When a V_Si center in quartz (SiO2) in P3221, trigonal (spin state with total moment 1 μB for defect charge -1 and 0 μB for defect charge -2, metastable form of the defect at charge -1) is calculated with DFT-HSE06 (remark: one charge is never the lowest (negative U); such values missed their lab check), the reorganisation energy λ for q = -1, starting at the q = -2 equilibrium geometry is 1.34 eV, the Huang–Rhys factor for lattice relaxation after the charge-state change -2 → -1, evaluated in charge state -1 is 29, the effective harmonic phonon energy of the q = -1 potential energy curve in the -1/-2 configuration coordinate diagram is 39 meV, the reorganisation energy λ for q = -2, starting at the q = -1 equilibrium geometry is 1.41 eV, the Huang–Rhys factor for lattice relaxation after the charge-state change -1 → -2, evaluated in charge state -2 is 28 and the effective harmonic phonon energy of the q = -2 potential energy curve in the -1/-2 configuration coordinate diagram is 43 meV.
We ran HISS on the V_O-H_i complex in bixbyite In2O3 in Ia-3, cubic (spin state with total moment 1 μB for defect charge +2 and 0 μB for defect charge +1, metastable form of the defect at charge +2) (remark: one charge is never the lowest (negative U); the pair isn't bound at some charges; such values missed their lab check) and found that its reorganisation energy λ for q = +2, starting at the q = +1 equilibrium geometry is 2.56 eV.
We ran DFT-HSE06 on Cr on Al's site in alpha-Al2O3 in R-3c (net spin 4 μB at charge -1 and 5 μB at charge -2) (remark: from an extrapolated curve; such values missed their lab check) and found that its reorganisation energy λ for q = -2, starting at the q = -1 equilibrium geometry is 1.82 eV and its Huang–Rhys factor for lattice relaxation after the charge-state change -1 → -2, evaluated in charge state -2 is 51.
We ran HISS on a C_O center in monoclinic HfO2 in P21/c, monoclinic (at the O site with 3 Hf neighbors (average distance 2.08 Å), spin moment 1 μB in the +3 charge state and 0 μB in the +2 charge state) (remark: it has rearranged away from the named sites; one charge is never the lowest (negative U); the spin is unsure; such values missed their lab check) and found that its reorganisation energy λ for q = +3, starting at the q = +2 equilibrium geometry is 1.28 eV, its Huang–Rhys factor for lattice relaxation after the charge-state change +2 → +3, evaluated in charge state +3 is 29, its effective harmonic phonon energy of the q = +3 potential energy curve in the +3/+2 configuration coordinate diagram is 39 meV, its reorganisation energy λ for q = +2, starting at the q = +3 equilibrium geometry is 1.20 eV, its Huang–Rhys factor for lattice relaxation after the charge-state change +3 → +2, evaluated in charge state +2 is 28 and its effective harmonic phonon energy of the q = +2 potential energy curve in the +3/+2 configuration coordinate diagram is 37 meV.
We ran DFT-r2SCAN on the C_Si-Cu_i complex in diamond cubic Si in Fd-3m, cubic (spin state with total moment 1 μB for defect charge 0 and 0 μB for defect charge -1, metastable form of the defect at charge 0) (remark: one charge is never the lowest (negative U); the pair isn't bound at some charges; such values missed their lab check) and found that its reorganisation energy λ for q = 0, starting at the q = -1 equilibrium geometry is 0.40 eV and its reorganisation energy λ for q = -1, starting at the q = 0 equilibrium geometry is 0.29 eV.
When W on Ga's site in wurtzite GaN in P63mc (net spin 0 μB at charge +3 and 1 μB at charge +2) is calculated with DD-r²SCAN (remark: such values missed their lab check), the reorganisation energy λ for q = +3, starting at the q = +2 equilibrium geometry is 0.68 eV, the Huang–Rhys factor for lattice relaxation after the charge-state change +2 → +3, evaluated in charge state +3 is 13, the effective harmonic phonon energy of the q = +3 potential energy curve in the +3/+2 configuration coordinate diagram is 48 meV, the reorganisation energy λ for q = +2, starting at the q = +3 equilibrium geometry is 0.66 eV, the Huang–Rhys factor for lattice relaxation after the charge-state change +3 → +2, evaluated in charge state +2 is 13 and the effective harmonic phonon energy of the q = +2 potential energy curve in the +3/+2 configuration coordinate diagram is 47 meV.
We ran DFT-r2SCAN on interstitial H in monoclinic ZrO2 in P21/c (net spin 1 μB at charge 0 and 0 μB at charge -1, in a metastable form at charge 0) (remark: one charge is never the lowest (negative U); such values missed their lab check) and found that its reorganisation energy λ for q = 0, starting at the q = -1 equilibrium geometry is 1.42 eV, its Huang–Rhys factor for lattice relaxation after the charge-state change -1 → 0, evaluated in charge state 0 is 37, its effective harmonic phonon energy of the q = 0 potential energy curve in the 0/-1 configuration coordinate diagram is 34 meV, its reorganisation energy λ for q = -1, starting at the q = 0 equilibrium geometry is 1.85 eV, its Huang–Rhys factor for lattice relaxation after the charge-state change 0 → -1, evaluated in charge state -1 is 38 and its effective harmonic phonon energy of the q = -1 potential energy curve in the 0/-1 configuration coordinate diagram is 46 meV.
We ran DFT-HSE06 on Mg on Si's site in 4H-SiC in P63mc (on the quasi-cubic site of Si, net spin 3 μB at charge +1 and 2 μB at charge 0) (remark: such values missed their lab check) and found that its reorganisation energy λ for q = +1, starting at the q = 0 equilibrium geometry is 0.30 eV, its Huang–Rhys factor for lattice relaxation after the charge-state change 0 → +1, evaluated in charge state +1 is 4.4, its effective harmonic phonon energy of the q = +1 potential energy curve in the +1/0 configuration coordinate diagram is 57 meV, its reorganisation energy λ for q = 0, starting at the q = +1 equilibrium geometry is 0.33 eV, its Huang–Rhys factor for lattice relaxation after the charge-state change +1 → 0, evaluated in charge state 0 is 4.5 and its effective harmonic phonon energy of the q = 0 potential energy curve in the +1/0 configuration coordinate diagram is 63 meV.
When the V_O-H_i complex in wurtzite ZnO in P63mc, hexagonal (spin state with total moment 0 μB for defect charge +3 and 1 μB for defect charge +2, metastable form of the defect at charge +2) is calculated with DFT-HSE06 (remark: one charge is never the lowest (negative U); the pair isn't bound at some charges; from an extrapolated curve; such values missed their lab check), the reorganisation energy λ for q = +2, starting at the q = +3 equilibrium geometry is 0.90 eV and the Huang–Rhys factor for lattice relaxation after the charge-state change +3 → +2, evaluated in charge state +2 is 50.
When a V_Si center in zinc blende SiGe (ordered alloy, total magnetic moment 3 μB for q = -1 and 2 μB for q = -2) is calculated with DD-r²SCAN (remark: the spin is unsure; such values missed their lab check), the reorganisation energy λ for q = -1, starting at the q = -2 equilibrium geometry is 0.19 eV, the Huang–Rhys factor for lattice relaxation after the charge-state change -2 → -1, evaluated in charge state -1 is 15, the effective harmonic phonon energy of the q = -1 potential energy curve in the -1/-2 configuration coordinate diagram is 13 meV, the reorganisation energy λ for q = -2, starting at the q = -1 equilibrium geometry is 0.14 eV, the Huang–Rhys factor for lattice relaxation after the charge-state change -1 → -2, evaluated in charge state -2 is 12 and the effective harmonic phonon energy of the q = -2 potential energy curve in the -1/-2 configuration coordinate diagram is 12 meV.
We ran DFT-HSE06 on a Cr_Ga center in cubic GaAs (N↑ − N↓ equivalent to 3 μB at q = 0 and 4 μB at q = -1) (remark: such values missed their lab check) and found that its reorganisation energy λ for q = 0, starting at the q = -1 equilibrium geometry is 0.15 eV, its Huang–Rhys factor for lattice relaxation after the charge-state change -1 → 0, evaluated in charge state 0 is 12, its effective harmonic phonon energy of the q = 0 potential energy curve in the 0/-1 configuration coordinate diagram is 12 meV, its reorganisation energy λ for q = -1, starting at the q = 0 equilibrium geometry is 0.14 eV, its Huang–Rhys factor for lattice relaxation after the charge-state change 0 → -1, evaluated in charge state -1 is 11 and its effective harmonic phonon energy of the q = -1 potential energy curve in the 0/-1 configuration coordinate diagram is 12 meV.
We ran HISS on the Sn_In-V_O complex in monoclinic InGaZnO4 in P2/m, monoclinic (cation-ordered cell, In site with 6 O neighbours (mean In–O 2.19 Å), O site with 1 Ga + 3 In neighbours (mean 2.15 Å), total moment 0 μB at q = +3 and 1 μB at q = +2, metastable configuration at q = +2) (remark: one charge is never the lowest (negative U); the pair isn't bound at some charges; from an extrapolated curve; such values missed their lab check) and found that its reorganisation energy λ for q = +2, starting at the q = +3 equilibrium geometry is 1.06 eV.